Computed values

## C dangling bond (backed by three Si) near the interface of nitrided SiO2 on 4H-SiC(11-20), Δz = 0.8 Å into 4H-SiC from interface 1
HISS results
remark: one site in one model; the same calculation in HSE06 failed its lab check
transition level above valence band of 4H-SiC (0/-1): 2.06 eV